Compound, Symmetry, System, Functional, Remark, Result
K2NiAs2, Cmcm, ε_biax = +1.2% in the (100) plane, LDA, -, distance from K to its farthest first-shell neighbor 3.982 Å; strain perpendicular to the (100) plane -0.742 %
KFeSe2, C2/c, ε_biax = +1.5% in the (001) plane, PBE, not the ground state, distance from K to its farthest first-shell neighbor 3.635 Å; strain perpendicular to the (001) plane -0.594 %
potassium metastannate, Pnma, ε_biax = +1.5% in the (100) plane, PBEsol, -, distance from K to its farthest first-shell neighbor 3.088 Å; strain perpendicular to the (100) plane -0.491 %
ordered Rb0.5K0.5LaTe2, C2/m, uniaxial strain ε = +0.5% along [001], PBE, -, distance from K to its farthest first-shell neighbor 3.656 Å; avg. transverse strain ε_T -0.141 %
K2PbSnO3, C2, ε_biax = -1% in the (001) plane, PBEsol, -, distance from K to its farthest first-shell neighbor 3.014 Å; strain perpendicular to the (001) plane 0.577 %
KSrFe4As4, C2/m, -, PBEsol, -, distance from K to its farthest first-shell neighbor 3.845 Å
ordered KTa0.5Nb0.5O3, Pm, ε_biax = -0.75% in the (001) plane, PBEsol, -, distance from K to its farthest first-shell neighbor 2.921 Å; strain perpendicular to the (001) plane 0.814 %
KSn3P3, Pnma, uniaxial strain ε = -2.4% along [010], PBE, -, distance from K to its farthest first-shell neighbor 3.446 Å; avg. transverse strain ε_T 1.002 %
K2Au3, Immm, ε_biax = +3.6% in the (001) plane, r2SCAN, doubtful, distance from K to its farthest first-shell neighbor 3.979 Å
KBSi2O6, P2_12_12_1, under 3 GPa, r2SCAN, -, distance from K to its farthest first-shell neighbor 2.615 Å; volumetric strain -4.337 %
KAlSTe, Pmm2, at 3 GPa, r2SCAN, -, distance from K to its farthest first-shell neighbor 3.265 Å; volumetric strain -7.466 %
KFeCl3, Pnma, -, PBEsol, -, distance from K to its farthest first-shell neighbor 3.324 Å
KNaNiF4, Fmm2, -, r2SCAN, -, distance from K to its farthest first-shell neighbor 2.797 Å